Calculated properties

Q: What does r2SCAN on HSE06 geometries give for a complex of a substitutional Ge impurity at the Al site and a substitutional Mg impurity at the Al site in alpha-Al2O3 (space group #167) (q = +1, S = 1/2, approximately C1 symmetry) (remark: HSE06, which gave the structure, may spread the hole too far)?
A: The total spin-up minus spin-down population of the Al atoms is -0.01 electrons, the total spin-up minus spin-down population of the Ge atoms is 0.00 electrons, the total spin-up minus spin-down population of the Mg atoms is 0.00 electrons and the total spin-up minus spin-down population of the O atoms is 1.01 electrons.

Q: What does DD-PBE0 on HSE06 geometries give for a complex of a substitutional C impurity at the N site and a substitutional Ca impurity at the Al site in AlN (Q = +1, S = 1/2, point group ~Cs) (remark: this charge is never the stable one)?
A: The total spin-up minus spin-down population of the Al atoms is 0.00 electrons, the total spin-up minus spin-down population of the C atoms is -0.01 electrons, the total spin-up minus spin-down population of the Ca atoms is 0.05 electrons and the total spin-up minus spin-down population of the N atoms is 0.96 electrons.